Calculated properties

According to r²SCAN, Ti3Ni2Ga4 in C2/m has a nearest-neighbour Ni–Ga distance of 2.36 Å and a nearest-neighbour Ti–Ga distance of 2.67 Å.

At the r²SCAN level, AuLa in Pnma, no. 62 shows a shortest Au–Au distance of 3.08 Å and a nearest-neighbour La–Au distance of 3.14 Å.

According to r²SCAN, NiPdCu4 in P4/mmm has a nearest-neighbour Ni–Cu distance of 2.43 Å, a shortest Cu–Cu distance of 2.45 Å and a nearest-neighbour Pd–Cu distance of 2.59 Å.

According to r²SCAN+U+rVV10, I₃Mn in C2/m, no. 12 has a nearest-neighbour Mn–I distance of 2.81 Å.

At the r²SCAN+rVV10 level, Cs₂Pa₂Se₅ in Cmce, no. 64 shows a nearest-neighbour Pa–Se distance of 2.88 Å and a nearest-neighbour Cs–Se distance of 3.55 Å.

According to r²SCAN, W2RuB2 in P4/mnc has a shortest B–B distance of 1.87 Å, a nearest-neighbour W–B distance of 2.30 Å and a nearest-neighbour Ru–B distance of 2.38 Å.

At the r²SCAN level, AlCa₂Zn₂ in Immm, no. 71 shows a shortest Zn–Zn distance of 2.61 Å, a nearest-neighbour Zn–Al distance of 2.63 Å and a nearest-neighbour Ca–Zn distance of 3.17 Å.

At the r²SCAN level, Ba₂HfS₆Ti in Fm3̄m, no. 225 shows a nearest-neighbour Ti–S distance of 2.41 Å, a nearest-neighbour Hf–S distance of 2.50 Å and a nearest-neighbour Ba–S distance of 3.47 Å.

According to r²SCAN+rVV10, Cs4AsBr in C2/c has a nearest-neighbour Cs–As distance of 3.63 Å and a nearest-neighbour Cs–Br distance of 3.64 Å.

At the r²SCAN level, AcO₈Pu₂U in Pmmm, no. 47 shows a nearest-neighbour U–O distance of 2.17 Å, a nearest-neighbour Pu–O distance of 2.30 Å and a nearest-neighbour Ac–O distance of 2.51 Å.

According to r²SCAN, Al₂Ca₂MgO₁₂Si₃ in P1, no. 1 has a nearest-neighbour Si–O distance of 1.58 Å, a nearest-neighbour Al–O distance of 1.73 Å, a nearest-neighbour Mg–O distance of 2.02 Å and a nearest-neighbour Ca–O distance of 2.30 Å.

At the r²SCAN level, Ge₅Ir₃Sm₂ in Ibam, no. 72 shows a nearest-neighbour Ir–Ge distance of 2.39 Å and a nearest-neighbour Sm–Ge distance of 2.98 Å.

At the r²SCAN level, Na2Ga2GeO6 in C2/m shows a nearest-neighbour Ge–O distance of 1.90 Å, a nearest-neighbour Ga–O distance of 1.99 Å and a nearest-neighbour Na–O distance of 2.38 Å.

At the r²SCAN level, Pt₂Ta in Cmcm, no. 63 shows a nearest-neighbour Ta–Pt distance of 2.72 Å.

According to r²SCAN, Au₈Ga₂Sc in C2/m, no. 12 has a nearest-neighbour Au–Ga distance of 2.60 Å, a shortest Au–Au distance of 2.81 Å and a nearest-neighbour Sc–Au distance of 2.85 Å.

According to r²SCAN, GaMgO₄Rh in P4₁22, no. 91 has a nearest-neighbour Ga–O distance of 1.86 Å, a nearest-neighbour Rh–O distance of 2.04 Å and a nearest-neighbour Mg–O distance of 2.05 Å.